Computed values

We ran DD-RSH-CAM on a ruthenium substitutional on tungsten in WO3 [P2_1/c, monoclinic] (remark: less sure for a partly filled d or f shell; a charge may not be stable; a lower state may be missing) and found that its ε(3-/4-) − Ev is 3.64 eV and its Ec − ε(3-/4-) is 0.25 eV.

When an arsenic substitutional on cerium in ceria (CeO2) [Fm-3m, cubic] is calculated with r²SCAN, the Bader charge of the As atom in charge state +1 is 2.79 e.

When a magnesium substitutional on silicon paired with a titanium substitutional on silicon in β-Si3N4 [P6_3/m, hexagonal] (charge -2, C1 symmetry, local vibrational mode: the 2nd highest of 4, mostly of atoms other than the defect's Mg) is calculated with r²SCAN (remark: may lie within the host's longitudinal optical band), the change in harmonic vibrational frequency upon ¹⁵N labeling of one ¹⁴N located 1.94 Å from the Mg of the defect is -27.5 cm-1.

We ran binary-encounter-Bethe (BEB) theory on Hartree-Fock orbitals with an ωB97M-V threshold on gaseous Pt(acac)2 (name: bis(acetylacetonato)platinum) (remark: not checked against measurements; Hartree-Fock's electronic state may differ from DFT's) and found that its electron-impact total ionization cross section (TICS) at 50 eV is 30.3 Å², its electron-impact total ionization cross section (TICS) at 70 eV is 33.0 Å², its electron-impact total ionization cross section (TICS) at 100 eV is 33.0 Å², its electron-impact total ionization cross section (TICS) at 200 eV is 27.2 Å², its electron-impact total ionization cross section (TICS) at 500 eV is 16.5 Å² and its electron-impact total ionization cross section (TICS) at 1000 eV is 10.1 Å².

When a single Ru adatom on Cu(111) with Zn in a quarter of its top layer is calculated with RPBE (remark: not checked against measurements; the added element's arrangement is assumed), the hopping barrier along the easiest diffusion direction is 0.166 eV.

When a rutile cell of 16 TiO2 formula units with 1 Ti replaced with Al and 1 Li inserted interstitially (most stable configuration found, cell and ions fully relaxed, Cm symmetry, ideal rutile axes (a ≤ b)) is calculated with LDA (remark: not checked against measurements; the rutile cell can't hold a distortion that may lower it), the cell length a is 4.533 angstrom, the b-axis length is 4.598 angstrom, the unit cell parameter c is 2.909 angstrom, the cell volume per formula unit is 30.31 Å³ and the maximum lattice angle deviation from 90° is 0.3 deg.

When dissociative electron ionisation of an isolated SiFCl2I molecule giving neutral SiFCl2, I⁺ and 2 outgoing electrons is calculated with PBE0-D3(BJ)//ωB97X-D3(BJ) (remark: not checked against measurements), the reaction threshold energy from thermochemistry at 0 K is 13.52 eV.

When the NF⁻ + NF channel of DEA to gaseous N2F2 (parent molecule: difluorodiazene) is calculated with ωB97M-V//ωB97X-D3(BJ) (remark: not checked against measurements), the reaction threshold energy from thermochemistry at 0 K is 3.69 eV.

We ran r²SCAN+rVV10 on Sn(NMe2)4 adsorbed on TiN(111), with a full layer of NH in the places of the next N (molecular adsorbate, areal density 1.08 nm⁻²) (remark: not checked against measurements; an idealized termination) and found that its adsorption energy, defined as E(adsorbate/surface) − E(surface) − E(free adsorbate) is -0.88 eV.

We ran r²SCAN on boron interstitial migration in NiSi [Pnma, orthorhombic] (B surrounded by 2 Ni and 2 Si at the rate-determining saddle point for three-dimensional diffusion) and found that its closest B-Ni contact is 1.81 angstrom, its closest B-Si contact is 1.99 angstrom, its distance from B to the nearest ideal Ni lattice site is 1.35 angstrom and its site-to-site distance d for the B jump is 1.87 angstrom.

When the gas-phase dissociative electron attachment e⁻ + Te(iPr)F → Te(iPr) + F⁻ is calculated with PBE0-D3(BJ)//ωB97X-D3(BJ) (remark: not checked against measurements; a structure keeps a stray imaginary mode), the reaction threshold energy from thermochemistry at 0 K is 0.26 eV.

When a hydrogen interstitial defect paired with a hydrogen interstitial defect in BN [F-43m, cubic] (charge 0, atom: N with 1 H at 0.99 Å and 3 B at 1.54 Å, 1.0 Å from the defect) is calculated with PBEsol ΔSCF on r²SCAN geometries (remark: such values missed their lab check), the N 1s binding energy shift with respect to the pristine bulk is 0.28 eV.

When zinc blende GaN with Be on 16.7% of the cation sites and Sn on 16.7% of the cation sites (stress-free, one quasi-random Ga32Be8Sn8N48 cell) is calculated with r²SCAN (remark: the same calculation in HSE06 missed its lab check), the calculated bandgap energy (counting any defect levels) is 1.7 eV.

When the gas-phase dissociative ionization e⁻ + WO2Me2 → W(O)Me2⁺ + O + 2 e⁻ is calculated with ωB97M-V//ωB97X-D3(BJ) (remark: not checked against measurements), the reaction threshold energy from thermochemistry at 0 K is 14.95 eV.

When a short-circuited CoAl/BaTiO3/CoAl (001) heterostructure with Co-terminated CoAl and with BaTiO3 in the tetragonal P4mm phase (17-cation-layer film, TiO2 termination, CsCl-structured CoAl strained to the film lattice, abrupt monodomain model) is calculated with LDA on r²SCAN+rVV10 geometries (remark: the same calculation in HSE06 missed its lab check; carriers spilled into the film in r2SCAN+rVV10, so barriers and fields reflect a pinned band edge, not the interface), the electron Schottky barrier height with polarization pointing away from the interface is 0.41 eV, the n-type SBH (polarization into the interface) is -0.17 eV, the hole Schottky barrier height with polarization pointing away from the interface is 1.35 eV and the φBp at the interface where P points from the film into the electrode is 1.93 eV.

When an O atom (bonded to 2 In and 2 Ga; 3.40 Å from the defect) at interstitial H (charge +1; as a hydroxyl; nearest metals In at 2.7 Å, Ga at 2.7 Å, In at 2.7 Å, In at 2.8 Å and In at 2.9 Å) in amorphous 4:1:1 indium-gallium-zinc oxide is calculated with LAK on r²SCAN geometries (remark: such values missed their lab check; a learned potential made the glass), the ¹⁷O QCC (C_Q) is 2.65 MHz.

When the reaction Ni(dmap)2* + H* → Ni(dmap)* + Hdmap* on Ni(111) (Hdmap: 1-dimethylamino-2-propanol, dmap: 1-dimethylamino-2-propoxide) is calculated with harmonic transition-state theory on optB88-vdW//rev-vdW-DF2 (remark: the same calculation in rev-vdW-DF2 missed its lab check on barriers; the saddle is only one stage's, and another may be higher; DFT didn't follow the whole path), the log10 of the forward rate constant in s⁻¹ at 200 °C, per site at unit coverages is 3.7, the log10 of the forward rate constant in s⁻¹ at 300 °C, per site at unit coverages is 5.4, the log10 of the forward rate constant in s⁻¹ at 400 °C, per site at unit coverages is 6.7 and the log₁₀(k_−1/s⁻¹), reverse step, per site with θ = 1 for each reacting adsorbate, T = 300 °C is 8.6.

When the gas-phase dissociative electron attachment e⁻ + Ti(OMe)4 → Ti(OMe)3⁻ + OCH3 is calculated with PBE0-D3(BJ)//ωB97X-D3(BJ) (remark: not checked against measurements), the reaction threshold energy from thermochemistry at 0 K is 3.90 eV.

When interstitial H in amorphous In-Ga-Zn oxide (In:Ga:Zn = 2:3:1) (Fermi level at the conduction band minimum, against ½H2) is calculated with DD-PBE0 (remark: a learned potential made the glass; not checked against measurements), the site-to-site standard deviation of the formation energy in charge state +1 is 0.23 eV and the RMS deviation of the formation energy from its site average (q = -1, q = -1 limited to hydride configurations) is 0.36 eV.

We ran RPBE on a Rh self-adatom on Rh(111) with 25 at.% Cr in the outermost layer (remark: not checked against measurements; the program warned about an electronic state; the added element's arrangement is assumed) and found that its hopping barrier along the easiest diffusion direction is 0.467 eV.

We ran r²SCAN ΔSCF on r²SCAN+rVV10 geometries on a Cl atom (in Cl2Hf; bonded to Hf) of the adsorbed product of the step HfCl3* → HfCl2* + Cl* (earlier: HfCl4 dissociates at its bond to Cl) on clean (-111) face of ZrO2 in the monoclinic phase (adsorbate coverage of 0.75 per nm²) (remark: not checked against measurements; the product may have lower forms) and found that its Cl 2p3/2 core-electron binding energy shift (ΔCEBE) relative to Cl bound to Hf in an isolated HfCl4 molecule is -2.13 eV, its Cl 2p3/2 CLS in the initial-state approximation, relative to Cl bonded to Hf in isolated HfCl4 molecules is -1.09 eV and its Cl 2p3/2 core-level shift minus its initial-state part, relative to Cl bonded to Hf in gas-phase HfCl4 is -1.04 eV.

We ran r²SCAN on a free-standing 1.16 nm thick (100) film of Ir [Fm-3m] (6 atomic layers) and found that its Fermi-level DOS per atom is 0.951 states/(eV atom).

We ran rev-vdW-DF2//r²SCAN+rVV10 on the etch step (*Ge)2(*SiH)GeH + Cl2(g) → (*Ge)2GeHCl + *SiHCl (Cl2 breaking the Ge-Si dimer bond) on Si0.5Ge0.5(100)-(2×1), with one H on each dimer atom (simulation cell with a 1.22 nm² cross-section parallel to the surface) (remark: not checked against measurements; one random arrangement of the alloy) and found that its energy of adsorption before the reaction step (negative if bound) is -0.26 eV and its product energy with respect to the separated reactants is -3.03 eV.

We ran RPBE on N-segregated Mo(110)/TiN(001) coincidence interface (areal solute density 1/0.84 nm⁻², commensurate 12:10 surface cells, θ = 26.2°, ε(TiN) = -1.9%, -4.1%) (remark: the same calculation in r2SCAN missed its lab check; an idealized interface, with no sites tried inside the TiN; the fracture surfaces are metastable) and found that its Rice-Wang ΔW_sep per solute, solute retained on the cleaved Mo surface (< 0 embrittling) is -0.50 eV.

We ran r²SCAN on P on Si's site next to a vacancy of O in α-quartz SiO2 [P3221] (net spin 1 μB at charge +2 and 0 μB at charge +1, in a metastable form at charge +1) and found that its mass-weighted lattice relaxation ΔQ between the +2 and +1 charge states is 2.35 amu^½ Å and its maximum ionic displacement between the +2 and +1 charge states is 0.32 angstrom.

When an O atom (bonded to 2 In and 2 Ga; to 1 In and 2 Ga without the defect; 2.58 Å from the defect) at interstitial H (charge -1; as H on metal; nearest metals Ga at 1.6 Å, Ga at 2.4 Å, Ga at 2.7 Å, Ga at 2.8 Å and Zn at 3.4 Å) in amorphous In-Ga-Zn oxide (In:Ga:Zn = 1:2:1) is calculated with r²SCAN (remark: not checked against measurements; a learned potential made the glass; usually not the lowest form at this charge; without the cell's charged background, about 0.2 eV higher per unit of positive charge; with the core hole its sign may differ), the ΔEB(O 1s, initial state) with respect to the pristine-film O average is 0.02 eV and the O 1s BE shift (initial state only, same atom, defective minus pristine) is -0.41 eV.

When an O atom (neighbours In at 2.10 Å (which has 5 O), In at 2.11 Å (5 O), In at 2.17 Å (6 O); H at 2.09 Å; 2.09 Å from the defect) at interstitial H (charge 0; as H on metal; nearest metals Zn at 1.8 Å, Ga at 2.6 Å, Zn at 2.8 Å, In at 2.8 Å and In at 3.1 Å) in amorphous 4:2:3 indium-gallium-zinc oxide is calculated with LAK on r²SCAN geometries (remark: a learned potential made the glass; the structure isn't a minimum in HSE06; this form is never the stable one in HSE06), the s contribution to the local spin moment in the PAW sphere is 0.006 electrons and the atomic p spin population (PAW sphere) is 0.094 electrons.

We ran r²SCAN-D4//ωB97X-D3(BJ) on the gas-phase dissociative electron attachment e⁻ + MoCl2(PMe3) → MoCl(PMe3) + Cl⁻ (remark: not checked against measurements) and found that its reaction threshold energy from thermochemistry at 0 K is 0.49 eV.

We ran r²SCAN on a Zn atom (bonded to 4 O and 1 H; to 4 O without the defect; 2.00 Å from the defect) at an O vacancy holding one H (charge +1; as H on metal; the missing O was bonded to 1 Ga and 2 Zn; nearest metals Ga at 1.5 Å, Zn at 2.0 Å, Zn at 2.6 Å, Ga at 2.9 Å and Ga at 2.9 Å) in amorphous phase of InGaZnO4 (3 K/ps quench) (remark: such values missed their lab check; a learned potential made the glass; includes a lasting rearrangement of the glass) and found that its C_Q(⁶⁷Zn) is -17.0 MHz and its asymmetry ηQ of the quadrupole coupling tensor is 0.79.

When HfO2 (polar orthorhombic, Pca2_1) co-doped with Al on 12.5% and Ge on 6.25% of cation sites, with charge-compensating vacancies on 3.12% of the O sublattice (cell and ions relaxed to zero stress, single Hf26Al4Ge2O62 SQS cell, single-domain state, 1 along the long axis, 3 along P measured from the fluorite phase) is calculated with HSE (remark: not checked against measurements; the polar phase is strongly distorted), the elastic constant C44 is 69 GPa, the elastic constant C55 is 39 GPa and the elastic constant C66 is 68 GPa.

We ran ωB97M-V//r²SCAN+rVV10 on the reaction SiH2(g) + H* → SiH3* (insertion in a surface bond) at a surface Si atom on biaxially strained H-covered Si(001)-(2×1), ε = −3.0% (cell cross-section 2.22 nm² parallel to the surface) (remark: not checked against measurements; a structure isn't fully relaxed) and found that its energy of adsorption before reaction, with negative values for bound states is -0.93 eV and its E_rxn (product vs. separated reactants) is -2.68 eV.

We ran r²SCAN+rVV10//rev-vdW-DF2 on AlH(CH3)2Br* dissociation to AlH(CH3)Br* + CH3* on Al3Ta(110)-Al (remark: the same calculation in rev-vdW-DF2 missed its lab check; the barrier may be too low, as DFT didn't follow the whole path) and found that its activation energy from the adsorbed reactant is 0.43 eV.